Calculated properties

Ti5Ge3 (space group P63/mcm); HSE06 hybrid DFT; lattice parameter along the a axis: 7.516 Å; lattice parameter c: 5.176 Å [experiment: a = 7.563, c = 5.228 Å (D8_8)]